Computed values

1. MgO (space group Fm-3m), Sc on Mg's site, charge 0, spin 1/2, about D4h symmetry, nucleus: Mg with 6 O at 2.10 to 2.11 Å, 2.98 Å from the atom with the most spin, mean of 4 alike: r2SCAN on HSE06 geometries (remark: a mean over unlike nuclei or directions; another electronic state than HSE06's; not a gapped ground state in this method) e²qQ/h for ²⁵Mg 1.41 MHz, Voronoi spin population of the atom 0.004 electrons